Calculated properties

Compound, Symmetry, Method, Remark, Result
FeRh7, Fm-3m, r²SCAN, -, formation energy per atom -0.07 eV/atom
MnPtCu4, C2/m, r²SCAN, -, plasma frequency 5.25 eV; Fermi velocity vF (rms) 6.32 ×10⁵ m/s; figure of merit ρ0λ 11.8 ×10⁻¹⁶ Ω m²; lowest Drude plasma frequency 4.38 eV; highest plasma frequency ωp in any direction 6.08 eV; ρλ product along the best axis 9.04 ×10⁻¹⁶ Ω m²
4H-NbSe2, P-6m2, r2SCAN+rVV10, -, maximum ρλ over the transport axes 202 ×10⁻¹⁶ Ω m²; spin polarisation of the current 31 %
matlockite-type barium fluoride iodide, P4/nmm, r2SCAN+rVV10, -, average partial charge on barium by Bader partitioning 1.61 e; average partial charge on iodine by Bader partitioning -0.75 e; average partial charge on fluorine by Bader partitioning -0.87 e
Ru2MnGa, P4/mmm, r²SCAN, -, number of electrons in occupied 4d states per Ru atom 7.4; barycentre of the filled part of the Ru 4d band referenced to the Fermi energy -2.58 eV; number of electrons in occupied 3d states per Mn atom 5.5; barycentre of the filled part of the Mn 3d band referenced to the Fermi energy -2.84 eV; number of electrons in occupied 4s states per Ga atom 1.0; barycentre of the filled part of the Ga 4s band referenced to the Fermi energy -7.49 eV
CaRuB4, Pbam, r²SCAN, -, volume-normalised absorption cross-section of a small spherical particle in water over 400–700 nm 13 μm²/μm³; volume-normalised absorption cross-section of a small spherical particle in water over 700–1350 nm 5.1 μm²/μm³
RbPuBrCl3, C2/m, r2SCAN+rVV10, -, spacing between the uppermost valence band and the next one of like spin 0.00 eV; energy separation between the spin-up and spin-down valence-band maxima 1.75 eV
C8H10Cl2O2Ru, P-1, r2SCAN+rVV10 shifted to the HSE06 gap, -, refractive index at 589 nm in a direction 25° from the a axis 1.84; 589 nm refractive index for polarization 31° off the c-axis 1.88; 589 nm refractive index for polarization 64° off the c-axis 1.99
Ag2MnSiS4, I-42m, HSE06, -, calculated band-gap energy 2.62 eV
Sr2HfO4, Pbam, r²SCAN, -, calculated Eg (direct) 3.96 eV; bandgap calculated with spin–orbit coupling (SOC) 3.96 eV
BaPtSn, C2/m, r²SCAN, -, volume-normalised absorption cross-section of a small spherical particle in water over 400–700 nm 24 μm²/μm³; volume-normalised absorption cross-section of a small spherical particle in water over 700–1350 nm 7.2 μm²/μm³
Ti10GeSb6, P-31m, r²SCAN, "metallic, and in good metals electrons carry most of the heat", B/G ratio 1.87; longitudinal wave velocity 5.55 km/s; sound velocity vT (shear mode) 3.10 km/s; average speed of sound 3.45 km/s; Debye temperature TD 389 K; minimum lattice thermal conductivity 0.94 W/(m K)
LaSc3Ni8, P3m1, r²SCAN, -, "ε″ (interband, 3 eV) 14; ε″ (interband, 5 eV) 7.6"
SrHfP2, R-3m, r²SCAN, -, single-crystal elastic constant C11 154 GPa; single-crystal elastic constant C12 39.0 GPa; single-crystal elastic constant C13 51.4 GPa; single-crystal elastic constant C33 155 GPa; single-crystal elastic constant C44 69.3 GPa; single-crystal elastic constant C14 22.2 GPa
WFe4Ge, Imma, r²SCAN, -, "maximum spin moment within an atomic sphere 2.61 μB; altermagnetic stabilisation energy, min E_other − min EAM -140 meV per magnetic atom"
PuPt3, Pm-3m, r²SCAN, -, absolute value of the spin moment μS at the Pu site (SOC included) 4.01 μB; total ms (with SOC) 4.22 μB per formula unit